Calculated properties

DFT (PBE) predicts that InNa2O4Sc in #164 (remark: doubtful) has a directionally averaged hole effective mass (harmonic mean) of 1.329 mₑ.
WC predicts that S2Se2SnV in #164 (at the lattice parameters of VPtS2Se2) has a magnetic moment of 0.21 Bohr magnetons per atom.
DFT (PBE) gives MoSSe in #164 (remark: doubtful: it includes the strain energy of another functional's geometry) an energy per atom referenced to the P3m1 atomic arrangement of -0.726 meV/atom.
When CoFe (Pm-3m) is measured, the ordered moment is 2.9 μB (for Fe). DFT (PBE) gives B2 CoFe a density of states N(E) averaged over approximately EF ± 0.2 eV of 0.719 states/eV per atom, a mean Fermi velocity ⟨vF⟩ of 3.853 10⁵ m/s, a spin polarization around the Fermi energy of -57.40 % and a maximum site-projected spin moment of 2.785 μ_B.